Computed values

GeO2-covered Ge(111), Ge atom (bonded to 3 Ge at 2.48 to 2.50 Å; 0.0 Å from the defect's centre; 0.5 Å into the Ge from the interface) at a Ge dangling bond (backed by three Ge) (charge -1; 0.5 Å into the Ge from the interface) in a stack / r2SCAN ΔSCF on HSE06 geometries (remark: atoms' shifts narrowly missed their lab check; one small model of the interface) / core-level Ge 2p binding-energy shift (relative to the same atom without the defect): -1.04 eV
cubic Y2O3 in Ia-3, Ge on Y's site next to interstitial H, charge 0, on the Y site with 6 O at 2.28 Å, atom: Ge with 3 O at 1.89 to 2.00 Å, part of the defect / r2SCAN ΔSCF (remark: such values missed their lab check) / core-level Ge 2p binding-energy shift (relative to Ge on Y's site at charge +1): -1.43 eV / initial-state part of the Ge 2p shift (relative to Ge on Y's site at charge +1): -1.25 eV / final-state (screening) part of the Ge 2p shift (relative to Ge on Y's site at charge +1): -0.18 eV
pseudomorphic Si0.5Ge0.5 on Si(001), Ge atom (bonded to 2 Si at 2.38 to 2.39 Å and 2 Ge at 2.42 to 2.44 Å; 3.8 Å from the defect's centre; 2.1 Å into the Si0.5Ge0.5 from the interface) at a Ge vacancy (charge 0; 4.9 Å into the Si0.5Ge0.5 from the interface) in a stack / PBEsol ΔSCF on HSE06 geometries (remark: atoms' shifts narrowly missed their lab check; one small model of the interface) / core-level Ge 2p binding-energy shift (relative to the mean line inside the Si0.5Ge0.5 without the defect): -0.10 eV / initial-state part of the Ge 2p shift (relative to the mean line inside the Si0.5Ge0.5 without the defect): -0.05 eV / final-state (screening) part of the Ge 2p shift (relative to the mean line inside the Si0.5Ge0.5 without the defect): -0.05 eV
wurtzite AlN, complex formed by a germanium substitutional on aluminum and a scandium substitutional on aluminum, charge -1, atom: Ge with 3 N at 1.99 Å, part of the defect / PBEsol ΔSCF on r2SCAN geometries (remark: such values missed their lab check) / core-level Ge 2p binding-energy shift (relative to Ge on Al's site at charge +1): -2.24 eV